Calculated properties

Compound	Space group	System	Method	Remark	Result
Nd(IO3)3	P21/c	Nd vacancy	HSE06 hybrid DFT	4f levels left out	(1+/3−) defect level above the top of the valence band 1.97 eV; (1+/3−) defect level below the bottom of the conduction band 2.94 eV
YScO3	Ibca	interstitial Sc	DD-RSH-CAM	further charges may be stable	(3+/2+) defect level above the top of the valence band 5.30 eV; (3+/2+) defect level below the bottom of the conduction band 1.65 eV; (2+/1+) defect level above the top of the valence band 5.57 eV; (2+/1+) defect level below the bottom of the conduction band 1.37 eV; (1+/1−) defect level above the top of the valence band 6.01 eV; (1+/1−) defect level below the bottom of the conduction band 0.93 eV
Ba3(VO)2(PO4)4	P-1	K atom occupying a Ba lattice site, Wyckoff site 2i, x = 0.42, y = 0.79, z = 0.41	HSE06 hybrid DFT	further charges may be stable	acceptor ionization energy (0/1−) 0.65 eV; (0/1−) defect level below the bottom of the conduction band 2.56 eV
alpha-NaFeO2-type KBiS2	-	F atom occupying a S lattice site	HSE06 hybrid DFT	further charges may be stable	(1+/1−) defect level above the top of the valence band 2.08 eV; (1+/1−) defect level below the bottom of the conduction band 0.06 eV